{"formula": "orthorhombic I2O4Pb3Te", "sg": "Amm2", "xc": "r2SCAN meta-GGA", "formation energy [eV per atom]": -1.19}
{"formula": "tetragonal rubidium chromium chloride Rb2CrCl4(100) surface", "sg": "I4/mmm", "case": "9.9 Å thick layer", "xc": "r²SCAN+rVV10", "density of states within about 0.2 eV of the Fermi level [states/eV per atom]": 0.131, "spin polarisation near the Fermi level [%]": 100, "largest spin moment on one atom [μB]": 3.694}